Calculated properties

Formula  Space group  Case  Functional  Shortest bond length of Mg at the dislocation core in the 0 charge state [angstrom]  Loewdin partial charge of the magnesium atom at the dislocation core, for overall defect charge 0 [e]  Distance of the lowest-energy site from the dislocation core centre, charge state 0 [angstrom]  Excess Voronoi volume, in the undecorated dislocation core, of the lowest-energy site for defect charge 0 [%]
hexagonal SiC  P6_3mc  magnesium on the silicon sublattice at a threading edge dislocation with b = 1/3⟨11-20⟩, 4H stacking, [0001] line with b = 1/3⟨11-20⟩, glide on (1-100), lowest-energy reconstruction found for the core, single defect per 10.1 Å length of dislocation  r2SCAN meta-GGA  2.18  1.53  0.9  36.3